Simulation summary

Sc3NSe3 (P-62m), neutral N vacancy, 28-atom cell / PBE+D3(BJ) / avg. 1NN radial relaxation around the defect (+ outward, − inward) 0.216 Å / maximum host-atom displacement 0.216 Å
Cd2HgSeTe2 (11-20) surface (P3m1), 6.8 Å film / SCAN (remark: doubtful: it includes the strain energy of another functional's geometry) / surface energy σ 0.24 J m⁻²
TlGeI3 (Cmcm) / HSE06@PBE / calculated maximum bandgap in the neighbourhood of the Fermi energy 2.381 eV / calculated energy separation between the highest filled and lowest empty states 2.381 eV
PbSnS2 (Amm2), freestanding sheet, 2 layers / rVV10 (remark: doubtful) / valence band maximum below the vacuum level 3.72 eV
Rb2FBr (P4/mbm) / r²SCAN / formation energy -2.39 eV/atom
TiMo3CN3 (P3m1), O substituting for C, 1 in 4 / PBEsol / ΔE_sub -1.40 eV
BiSbTe3 (C2/m), As-for-Te substitution (next to 3 Sb), 1 in 18 / rev-vdW-DF2 / calculated energy separation between the highest filled and lowest empty states 0.000 eV
Zn3SO2 (110) surface (Cmc2_1), 5.1 Å film / r²SCAN / electron affinity (EA) 4.05 eV
α-cristobalite silica (100) surface, 5.1 Å film / PBE / surface energy σ 0.63 J m⁻² [experimental value: SiO2 (amorphous): mean surface energy 0.26 J/m² (296 K, total surface energy (enthalpy), heat of solution)]
PtNiGeSi (010) surface (P2_1/m), 3.5 Å film / PBEsol / nearest-neighbor distance averaged over all atoms 2.273 Å / slab thickness d between the centres of the outermost atoms 3.108 Å / shortest interatomic distance d_min 2.187 Å
V3MoO8 (Immm) / LAK / mean density of states in a window of roughly ±0.4 eV centred on EF 0.332 states/eV per atom / spin polarization near the Fermi level 94.64 % / largest atomic spin magnetic moment 1.414 μB
HfMoN2 (11-20) surface (P-6m2), 5.9 Å film / PET-OMAD-S (machine-learned potential) / surface energy σ 2.27 J m⁻²
K4Pb2P2BrCl (Immm) / HSE06 (remark: doubtful: the step to a band edge, which was taken from another method's bands, may not hold here) / calculated bandgap energy 0.00 eV
ordered CsCd0.5Hg0.5Br3 (Fm-3m) / r²SCAN / calculated bandgap energy 0.15 eV
ordered LiTa0.5Nb0.5O3 (11-20) surface (R-3), 10.4 Å film / PBE / nearest-neighbor distance averaged over all atoms 1.905 Å / slab thickness d between the centres of the outermost atoms 10.15 Å / shortest interatomic distance d_min 1.776 Å
N-melilite (Y2Si3N4O3), Al-for-Si substitution (next to 4 N), 1 in 12 / PBE (remark: doubtful) / total spin moment ms of the cell 0.462 μB / largest atomic spin magnetic moment 0.023 μB
ScGa2AlO6 (R3) / WC (remark: doubtful) / directional harmonic mean hole mass ⟨1/mh*⟩⁻¹ 2.385 m_e
RuO2 (P42/mnm), (001) surface, 4.6 Å film / PBE+D2 / work function Φ 4.39 eV [experimental value: RuO2 (P42/mnm): work function 4.9 eV]
Sn2PtS3Se3 (Cm), freestanding sheet, 1 layer / PBE (remark: doubtful) / valence band maximum below the vacuum level 5.90 eV
LaPt3Si (Pm), neutral Si vacancy, 30-atom cell / r²SCAN / avg. 1NN radial relaxation around the defect (+ outward, − inward) -0.103 Å / maximum host-atom displacement 0.125 Å
Th4O4SeS3 (I4mm) / HSE03 (remark: doubtful: it includes the strain energy of another functional's geometry) / alloy formation enthalpy from the P4/nmm parent compounds ThOSe and ThOS 8.438 meV per atom
ordered Ta0.5Nb0.5W (001) surface (C2/c), 6.9 Å film / PBE / mean density of states in a window of roughly ±0.2 eV centred on EF 0.995 states/eV per atom
MgPb4SnSe2S4 (Pm) / LDA / atomic volume 24.7 Å³ per atom
Janus SnSSe (P3m1), P-for-Se substitution, under +0.75% of biaxial strain in the (0001) plane, 1 in 9 / PBE+D3(BJ) / unit cell dimension a 3.782 Å / lattice constant c 5.687 Å / mean distance between the dopant and its 3 nearest neighbours 2.601 Å / relative variation of the volume per atom -2.692 %
sodium bismuth fluoride (11-20) surface (R-3m), 8.0 Å film / LDA / valence band maximum below the vacuum level 6.52 eV
hafnium trisulfide (P2_1/m), freestanding sheet, 2 layers / LAK / electron affinity (EA) 4.69 eV
Ba2ZrRuO6 (P4/mmm) / LDA / mean density of states in a window of roughly ±0.4 eV centred on EF 0.437 states/eV per atom / spin polarization near the Fermi level -2.80 % / largest atomic spin magnetic moment 0.364 μB
NaTaS2O (P4/mmm) / PBE (remark: doubtful: it includes the strain energy of another functional's geometry) / alloy formation enthalpy from the Pm-3m parent compounds NaTaO3 and NaTaS3 -28.48 meV per atom
lutetium monosulfide (10-10) surface (P6_3/mmc), 15.7 Å film / BLYP / work function Φ 3.35 eV
ordered Sn0.125Ge0.125Si0.75O2 (C2) / PBEsol / alloy formation enthalpy from the C2 parent compounds GeSi3O8 and SnSi3O8 0.663 meV per atom
AgCuZn2 (110) surface (P4/mmm), 8.5 Å film / PBE (remark: doubtful) / mean density of states in a window of roughly ±0.2 eV centred on EF 0.334 states/eV per atom
Sn2PtSSe5 (Cm) / PBE (remark: doubtful) / directional harmonic mean hole mass ⟨1/mh*⟩⁻¹ 0.572 m_e